{"compound": "polar orthorhombic (Pca21) Hf0.5Zr0.5O2 with Ba on 3.12% of the cation sites and compensating vacancies on 1.56% of the O sites", "system": "uniform switching through the tetragonal structure, (001) film, ε_biax = -1%, one quasirandom Zr16Hf15BaO63 cell", "method": "HSE06 on r²SCAN+rVV10 geometries", "calculated band gap Eg (at the transition state) [eV]": 5.44}
{"compound": "wz-AlN:Mg,Si with 16.7% Mg and 16.7% Si as percentages of all cation sites", "system": "(0001) film, in-plane biaxial strain -3%, a single quasi-random Al32Mg8Si8N48 configuration, best (lowest) unconstrained path found for reversing P in 48 f.u.", "method": "HSE06 on r²SCAN+rVV10 geometries", "calculated band gap Eg (at the transition state) [eV]": 3.79}
{"compound": "polar orthorhombic (Pca21) Hf0.75Zr0.25O2 with Al on 6.25% of the cation sites and compensating vacancies on 1.56% of the O sites", "system": "zero stress, one Hf23Zr7Al2O63 special quasirandom structure (SQS)", "method": "DFT (LDA)", "remark": "not checked against measurements", "calculated band gap Eg (counting any defect levels) [eV]": 3.66}
{"compound": "anatase-type TiO2 with Ti-site co-doping by 1 Be and 2 Sb per 16 formula units", "system": "space group P1, fully optimized lattice, most stable atomic arrangement found", "method": "HSE06 on r²SCAN+rVV10 geometries", "remark": "not checked against measurements", "calculated band gap Eg [eV]": 3.93}
{"compound": "8-formula-unit SrZrO3 perovskite supercell with 1 Al substituted for Zr and 1 F for O", "system": "space group P1, fully optimized lattice, most stable atomic arrangement found", "method": "DD-PBE0 on r²SCAN+rVV10 geometries", "remark": "not checked against measurements", "calculated band gap Eg [eV]": 5.68}
{"compound": "an NbOI2-type monolayer of HfOF2", "system": "relaxed from a polar start", "method": "HSE06 on r²SCAN+rVV10 geometries", "remark": "not checked against measurements; it has no polar well; another form is lower than the polar one", "calculated band gap Eg [eV]": 5.27}
{"compound": "Y-doped antipolar orthorhombic Pbca ZrO2 with 12.5% Y on the cation sites and 3.12% charge-compensating O vacancies on the O sites", "system": "epitaxially strained to the (001) plane of the polar phase at +2% biaxial strain, in its own lowest-energy orientation, single Zr28Y4O62 SQS", "method": "HSE06 on r²SCAN+rVV10 geometries", "remark": "not checked against measurements", "calculated band gap Eg (counting any defect levels) [eV]": 5.25}
{"compound": "rutile TiO2 supercell (12 formula units) with 4 Mg and 8 Sb substituting for Ti atoms", "system": "most stable configuration found, cell and ions fully relaxed, P42/mnm symmetry", "method": "DD-PBE0 on r²SCAN+rVV10 geometries", "remark": "not checked against measurements", "calculated band gap Eg [eV]": 3.87}